DFT results

Formula	Space group	Case	Theory	Remark	Result
wurtz-kesterite Ag2FeS4Si	-	-	PBE0	-	computed widest gap near the Fermi level 3.316 eV; computed gap between filled and empty levels 3.316 eV; largest spin moment on one atom 3.542 μB
GaO	Immm, #71	(010) facet, 6.0 Å thin film	r2SCAN+D3(BJ)	-	ionization potential 5.5 eV
Fe9SSe7	F-43m, #216	-	hybrid DFT (HSE06)	doubtful	computed band gap 0.0 eV
B2K4LiNaP4	Cm, #8	-	DD-r2SCANH	-	computed band gap 3.2 eV
Bi2PdSn3Sr3	P-62m, #189	(10-10) facet, 14.1 Å thin film	WC	doubtful	work function 2.6 eV
InPd2	Pnma, #62	(001) facet, 8.2 Å thin film	r2SCAN+rVV10	doubtful: it includes the strain energy of another functional's geometry	surface energy 1.6 J/m2
Ge7Ta10	P-31m, #162	-	hybrid DFT (HSE06)	-	computed band gap 0.0 eV
AgCsF6Pb	P312, #149	-	GAM	-	bulk modulus 19 GPa
IrLa3Ni2Zn3	P-6, #174	-	DFT (r2SCAN)	-	formation energy -0.5 eV/atom
Sr2Ir3PtGa4	P-4m2	neutral Pt interstitial, 30-atom cell	DFT (PBEsol)	-	density of states within about 0.4 eV of the Fermi level 0.374 states/eV per atom
Al8As5Sb3	P1, #1	Sn-for-Sb substitution (SnSb) (site 3 of 3), site fraction 1/6	WC	doubtful: it includes the strain energy of another functional's geometry	substitution energy 1.1 eV
BaO4W	C2/c, #15	-	WC	-	computed widest gap near the Fermi level 4.786 eV; computed gap between filled and empty levels 4.786 eV